First-principles data

Within optB88-vdW//r2SCAN+rVV10, the reaction HfCl4 → HfCl3* + Cl* at a full inhibitor layer of pentanenitrile (bound by BuCN → C5H8N* + ½ H2; 2.7 per nm²) on clean (110) surface of tungsten (slab cell with a surface area of 1.48 nm²) (remark: not checked against measurements) is found to have an adsorbed-product state energy with respect to the isolated reactants of -0.79 eV.

The reaction RuCp2 → C10H9Ru* + H* (by C-H scission; RuCp2 = bis(cyclopentadienyl)ruthenium) at a full inhibitor layer of acetic acid (bound by AcOH → C2H3O2* + ½ H2; 6.7 per nm²), less one molecule per cell, on clean (111) surface of copper (slab cell with a surface area of 1.48 nm²) was studied in rev-vdW-DF2//r2SCAN+rVV10 (remark: not checked against measurements; the inhibitors move aside, over an unknown barrier), where its adsorbed-product state energy with respect to the isolated reactants equals 1.98 eV.

Within r2SCAN+rVV10, the reaction Si-O + NH3 → Si-NH2 + H-O of one molecule with one Si-O bond in amorphous SiOₓ with x = 1.75 (modelled as Si40O70) (at one 1.61 Å bond picked as typical, with the attacked Si bonded to 4 O, and the leaving O to 2 Si at an angle of 142° to the bond) (remark: this method missed its lab check on reaction energies; the glass is a bond-switching model) is found to have an E(product) − E(empty glass) − E(free molecule) of 1.08 eV.

The reaction H* + H* → H2(g) (recombinative desorption) at neighbouring atoms of two dimers in one row (Ge-H and Ge-H) on Ge(001)-(2×1):H at an in-plane strain of +1.5% (lateral cell area of 2.64 nm²) was studied in rev-vdW-DF2//r2SCAN+rVV10 (remark: not checked against measurements), where its reaction energy including product desorption equals 1.37 eV, its reaction energy ΔE before by-product desorption, products adsorbed equals 1.30 eV and its energy cost of desorbing the gaseous product from the surface equals 0.08 eV.